Simulation summary

* Ca2Mg25Sc18Ru9 [Cm], close pair: r2SCAN shortest Ca···Ca pair distance d_min 3.352 Å
* triclinic CaHf5Al2N2 [P1], close dopant pair: r2SCAN shortest Ca···Ca pair distance d_min 3.205 Å
* monoclinic Ba5CaSi12 [C2/m], widely separated impurity pair: r2SCAN shortest Ca···Ca pair distance d_min 6.552 Å
* monoclinic CaNb11Au4 [Cc], widely separated impurity pair: r2SCAN shortest Ca···Ca pair distance d_min 4.911 Å